| formula | symmetry | method | density of states within about 0.2 eV of the Fermi level [states/eV per atom] |
|---|---|---|---|
| Ba2SnBi2 | Ibam | DFT (PBEsol) | 0.471 |